Calculated properties

Crystal, Symmetry, Method, Result
BaCuAuO4, C2/m, DFT (r2SCAN), bulk modulus 64 GPa
TaSb3O8, "P-1, #2", r2SCAN+rVV10, mass density 7.17 g/cm³; energy relative to competing phases 2 meV/atom; atomization energy per atom 5.31 eV/atom
YGa2, "P6/mmm, #191", DFT (r2SCAN), lowest principal resistivity ρ_min at room temperature (phonon scattering only) 23.10 μΩ cm; ρ_max/ρ_min over crystal directions 2.00; r2SCAN electron-phonon resistivity at 77 K in the Ziman approximation 5.55 μΩ cm; temperature coefficient of the phonon-limited resistivity at room temperature in r2SCAN 0.348 % per K; Drude mean free time of electrons at room temperature from the r2SCAN functional 7.7 fs; Drude plasma frequency calculated with r2SCAN 4.78 eV
IrBe, "Pm-3m, #221", DFT (r2SCAN), transport spin polarization (negative if minority spins dominate) 0.00 %; lowest intraband plasma frequency over all polarization directions 10.07 eV; largest plasma energy ħω_p along any direction 10.07 eV; ρλ 4.8 10⁻¹⁶ Ω m²; resistivity times electron mean free path along the axis where the product is smallest 4.8 10⁻¹⁶ Ω m²; worst-axis ρλ product 4.8 10⁻¹⁶ Ω m²